CCSD(T)//ωB97X-D3(BJ) gives the electron-induced heterolytic cleavage Te(CF$_3$)Cl → Te(CF$_3$)⁺ + Cl⁻ in the gas phase (remark: not checked against measurements) a thermochemical threshold energy at 0 K of 8.23 eV.

r²SCAN-D4//ωB97X-D3(BJ) predicts that the gas-phase dissociative electron attachment e⁻ + SiClBr3 → SiBr3 + Cl⁻ (remark: not checked against measurements) has a thermochemical threshold energy at 0 K of 0.78 eV.

B2GP-PLYP-D3(BJ)//ωB97X-D3(BJ) predicts that the gas-phase ion-pair formation e⁻ + CH2FCF2 → CF2⁻ + CH2F⁺ + e⁻ (parent molecule: 1,1,2-trifluoroethyl radical) (remark: not checked against measurements) has a thermochemical threshold energy at 0 K of 11.21 eV.

ωB97M-V//ωB97X-D3(BJ) gives the gas-phase dissociative ionization e⁻ + InMe2(OSiH3) → InMe2⁺ + SiH3O + 2 e⁻ (remark: not checked against measurements) a thermochemical threshold energy at 0 K of 10.10 eV.

r²SCAN-D4//ωB97X-D3(BJ) predicts that ion-pair production in the gas phase (e + MnBr(CO)$_5$ → CO⁺ + MnBr(CO)$_4$⁻ + e) (remark: not checked against measurements) has a thermochemical threshold energy at 0 K of 12.52 eV.

PBE0-D3(BJ)//ωB97X-D3(BJ) predicts that the gas-phase dissociative electron attachment e⁻ + BCl2(dmp) → BCl2⁻ + dmp (dmp: 3-dimethylaminopropyl) (remark: not checked against measurements) has a thermochemical threshold energy at 0 K of 4.08 eV.

r²SCAN-D4//ωB97X-D3(BJ) gives the gas-phase ion-pair formation e⁻ + AlMe2(nPr) → AlMe(nPr)⁺ + CH3⁻ + e⁻ (remark: not checked against measurements) a thermochemical threshold energy at 0 K of 9.35 eV.

ωB97M-V//ωB97X-D3(BJ) predicts that the gas-phase dissociative electron attachment e⁻ + SeH(OEt) → Se(OEt)⁻ + H (remark: not checked against measurements) has a thermochemical threshold energy at 0 K of 1.11 eV.

ωB97M-V//ωB97X-D3(BJ) predicts that the gas-phase dissociative ionization e⁻ + AsH2Me → AsH2⁺ + CH3 + 2 e⁻ (remark: not checked against measurements) has a thermochemical threshold energy at 0 K of 11.95 eV.

ωB97M-V//ωB97X-D3(BJ) predicts that the gas-phase dissociative ionization e⁻ + HfCl3(OEt) → HfCl2(OEt)⁺ + Cl + 2 e⁻ (remark: not checked against measurements) has a thermochemical threshold energy at 0 K of 12.34 eV.

CCSD(T)//ωB97X-D3(BJ) predicts that the gas-phase dissociative ionization e⁻ + ZrCl3I → ZrCl3⁺ + I + 2 e⁻ (remark: not checked against measurements) has a thermochemical threshold energy at 0 K of 11.25 eV.

CCSD(T)//ωB97X-D3(BJ) gives the EI fragmentation GaO + e⁻ → O⁺ + Ga + 2e⁻ in the gas phase (remark: not checked against measurements) a thermochemical threshold energy at 0 K of 17.64 eV.

ωB97M-V//ωB97X-D3(BJ) predicts that the gas-phase electron-impact dissociative ionization e + RhOI → RhI⁺ + O + 2e (remark: not checked against measurements; unsure, as CCSD(T) disagrees; includes a large, rough spin-orbit shift; a ground state's spin is unsure) has a thermochemical threshold energy at 0 K of 11.71 eV.

ωB97M-V//ωB97X-D3(BJ) predicts that the gas-phase ion-pair formation e⁻ + Mo(NtBu)2 → Mo(NtBu)⁻ + NtBu⁺ (rearranged) + e⁻ (remark: not checked against measurements; a ground state's spin is unsure) has a thermochemical threshold energy at 0 K of 9.75 eV.

PBE0-D3(BJ)//ωB97X-D3(BJ) gives the gas-phase dissociative electron attachment e⁻ + AcOEt → CH3C(O)OCH2 + CH3⁻ (parent molecule: ethyl acetate) (remark: not checked against measurements; a structure keeps a stray imaginary mode) a thermochemical threshold energy at 0 K of 3.74 eV.

PBE0-D3(BJ)//ωB97X-D3(BJ) predicts that the electron-induced heterolytic cleavage SiFClI$_2$ → SiFClI⁺ + I⁻ in the gas phase (remark: not checked against measurements) has a thermochemical threshold energy at 0 K of 8.00 eV.